amorphous InGaZnO4 (cooled at 3 K/ps), In atom (neighbours O at 2.13, 2.16, 2.18, 2.18 and 2.22 Å; nearest metal Ga at 3.10 Å; 2.36 Å from the defect) at an O vacancy (charge +1; the missing O was bonded to 3 In; nearest metals In at 1.8 Å, In at 2.3 Å, In at 2.4 Å, Ga at 2.9 Å and Ga at 3.5 Å) by LAK on r2SCAN geometries (remark: a learned potential made the glass; it may ionize in a larger cell; this form is never the stable one in HSE06) → net s spin on the atom (in its PAW sphere) 0.006 electrons, net p spin on the atom (in its PAW sphere) 0.003 electrons, net d spin on the atom (in its PAW sphere) 0.002 electrons